Calculated properties

The band of the O-H stretch of weakly hydrogen-bonded OH bonded to Si (the higher in wavenumber of 2 such; one mode per cell) at the reacting site before the step O-SiMe3* + Sn(NMe2)4 → O-Sn(NMe2)3* + SiMe3(NMe2) (earlier: SiMe3(NMe2) binds at O-H and loses NMe2 as HNMe2) on α-cristobalite SiO2(101) surface with 4.9 single silanol groups per nm² (1.6 nm² cell) was studied in GGA-PBEsol (remark: such values missed their lab check in r2SCAN+rVV10), where its harmonic wavenumber equals 3602 cm-1. Within r2SCAN+rVV10, the band of the Hf-O stretch of O bonded to two Hf and Ru (mixed with the antisymmetric Hf-O stretch of O bonded to three Hf and Ru; Ru-O stretch of O bonded to two Hf and Ru; the higher in wavenumber of 2 such; one mode per cell) at the reacting site after the step O-H* + RuCp2 → O-Ru(C5H5)* + CpH on OH-covered monoclinic HfO2(-111) (2.3 terminal OH nm⁻², 2.3 bridging OH nm⁻²) (1.3 nm² cell) (remark: such values missed their lab check in r2SCAN+rVV10; the product may have lower forms; less sure, as it couples to atoms that were held) is found to have a harmonic wavenumber of 578 cm-1 and a harmonic wavenumber with D in place of H of 578 cm-1. Within GGA-PBEsol, the band of the antisymmetric N-H stretch of weakly hydrogen-bonded NH2 bonded to Hf and Si (the lower in wavenumber of 2 such; one mode per cell) at the reacting site after the step N-H* + N-HfCl3* → (N)2HfCl2* + HCl (earlier: HfCl4 binds at N-H and loses Cl as HCl) on (0001) surface of β-Si3N4 bearing 6.0 NH2 and 6.0 NH per square nanometer (1.5 nm² cell) (remark: such values missed their lab check in r2SCAN+rVV10; another conformer than in r2SCAN+rVV10; the product may have lower forms) is found to have a harmonic wavenumber of 3390 cm-1. The band of the O-H stretch of weakly hydrogen-bonded OH bonded to two Al (mixed with the O-H stretch of hydrogen-bonded OH bonded to two Al; one mode per cell) at the reacting site after the step O-H* + SiH2Cl2 → O-SiH2Cl* + HCl on hydroxylated α-Al2O3(0001), with 15.3 bridging OH per nm² (1.4 nm² cell) was studied in GGA-PBEsol (remark: such values missed their lab check in r2SCAN+rVV10; the product may have lower forms), where its harmonic wavenumber equals 3643 cm-1.